First-principles data

DFT-r2SCAN predicts that the (10-10) surface of K3VO4 in P63 has a VBM depth below vacuum of 4.30 eV.
DFT-r2SCAN gives the (201) surface of paracelsian (barium aluminosilicate) a VBM depth below vacuum of 6.65 eV.
DFT-r2SCAN predicts that the (110) surface of tetragonal TiAlSbO6 in P42nm has a VBM depth below vacuum of 7.85 eV.
DFT-r2SCAN predicts that the (21-31) surface of Tm3AlO6 in R-3 (remark: 4f levels left out) has a VBM depth below vacuum of 5.46 eV.
DFT-r2SCAN predicts that the (100) surface of triclinic CrGaSiO5 in P-1 has a VBM depth below vacuum of 5.99 eV.
DFT-r2SCAN predicts that the (110) surface of monoclinic AlGaO3 in C2/c has a VBM depth below vacuum of 7.43 eV.
DFT-r2SCAN gives the (100) surface of PbGaF5 in P212121 a VBM depth below vacuum of 8.16 eV.
DFT-r2SCAN predicts that the (010) surface of orthorhombic MgCu2SiS4 in Pmn21 has a VBM depth below vacuum of 5.29 eV.
DFT-r2SCAN gives the (001) surface of monoclinic cesium dititanate (Cs2Ti2O5) in C2/m a VBM depth below vacuum of 4.65 eV.
DFT-r2SCAN gives the (100) surface of tetragonal Nb2HfO6 in P42/mnm a VBM depth below vacuum of 4.78 eV.
DFT-r2SCAN predicts that the (31-1) surface of monoclinic ZrCe2O6 in C2/c has a VBM depth below vacuum of 6.62 eV.
DFT-r2SCAN gives the (10-14) surface of CdZnO2 in R-3m a VBM depth below vacuum of 5.07 eV.
r2SCAN+rVV10 predicts that the (102) surface of tetragonal ordered Cd0.5Zn0.5S in I-42d has a VBM depth below vacuum of 6.28 eV.
r2SCAN+rVV10 gives the (010) surface of orthorhombic CaSr2O3 in Fddd a VBM depth below vacuum of 3.88 eV.
r2SCAN+rVV10 predicts that the (010) surface of K2CdTe2 in Ibam has a VBM depth below vacuum of 4.31 eV.
r2SCAN+rVV10 predicts that the (111) surface of monoclinic NdLaCs2Se4 in P2/m (remark: 4f levels left out) has a VBM depth below vacuum of 4.57 eV.
r2SCAN+U+rVV10 gives the (01-12) surface of trigonal TcCuO4 in P3121 a VBM depth below vacuum of 6.85 eV.
DFT-r2SCAN predicts that the (311) surface of cubic Ba2Si2Te in Fd-3m has a VBM depth below vacuum of 3.84 eV.
DFT-r2SCAN predicts that the (11-2) surface of monoclinic PdMgY2O6 in P21/c has a VBM depth below vacuum of 6.15 eV.
r2SCAN+rVV10 predicts that the (150) surface of orthorhombic MoV2O8 in Cmm2 has a VBM depth below vacuum of 8.73 eV.
DFT-r2SCAN predicts that the (0001) surface of rhombohedral Mg3Se2I2 in R-3m has a VBM depth below vacuum of 6.38 eV.
r2SCAN+rVV10 predicts that the (001) surface of orthorhombic Sr3TeSe2 in Immm has a VBM depth below vacuum of 4.53 eV.
r2SCAN+rVV10 predicts that the (0001) surface of rhombohedral Sb2Te2S in R-3m has a VBM depth below vacuum of 5.02 eV.
DFT-r2SCAN gives the (010) surface of orthorhombic Ga4Bi2O9 in Pbam a VBM depth below vacuum of 5.93 eV.
r2SCAN+rVV10 predicts that the (001) surface of Rb2ThO3 in Immm has a VBM depth below vacuum of 1.30 eV.
DFT-r2SCAN gives the (113) surface of low-temperature tetragonal NiLa2O4 a VBM depth below vacuum of 4.15 eV.
DFT-r2SCAN predicts that the (24-1) surface of monoclinic In7Cu8AcO16 in C2/m has a VBM depth below vacuum of 4.71 eV.
DFT-r2SCAN predicts that the (20-1) surface of monoclinic V5KSe8 in C2/m has a VBM depth below vacuum of 3.75 eV.
DFT-r2SCAN gives the (100) surface of Sr3SbBr3 in I4132 a VBM depth below vacuum of 3.83 eV.
r2SCAN+rVV10 gives the (102) surface of tetragonal TaSr5SbN4 in P4/nmm a VBM depth below vacuum of 2.42 eV.
r2SCAN+rVV10 gives the (001) surface of monoclinic Co2BiSbS2 in P21 (without spin polarization) a VBM depth below vacuum of 4.63 eV.
r2SCAN+rVV10 predicts that the (01-14) surface of trigonal Sn3MgCa2Te6 in P-3m1 has a VBM depth below vacuum of 4.18 eV.